Simulation summary

With PET-MAD-S 1.6 (machine-learned potential), we obtain for MgHfRuCu [#216] a heat of formation of -0.29 eV/atom.
With SG4, we obtain for TiIr2 [Cmmm] a heat of formation of -0.78 eV/atom.
Calculations on SrWF6 [P312] with LDA yield a heat of formation of -3.12 eV/atom.
With rVV10, we obtain for Hf2TiS2Se4 [#156] a heat of formation of -1.34 eV/atom.
With r²SCAN+SOC, we obtain for ordered In0.5Ga0.5Sb [#160] a heat of formation of -0.22 eV/atom.
With LDA, we obtain for LaAgZn2Al [#44] a heat of formation of -0.33 eV/atom.
Calculations on Mo6GaSb [#200] with LAK yield a heat of formation of -0.04 eV/atom.
With PBEsol, we obtain for Sr2IrRuFe2Sn4 [#21] a heat of formation of -0.17 eV/atom.
With HSE06, we obtain for RuCuAl [I4mm] a heat of formation of -0.22 eV/atom.
Calculations on Y3ZrCo6Al2 [#160] with PBEsol yield a heat of formation of -0.33 eV/atom.
Calculations on CsRb3Pb4Br12 [Pm] with r²SCAN+rVV10 (remark: doubtful: it includes the strain energy of another functional's geometry) yield a heat of formation of -1.66 eV/atom.
With MS-B86bl, we obtain for NbWTiC3 [#38] a heat of formation of -0.10 eV/atom.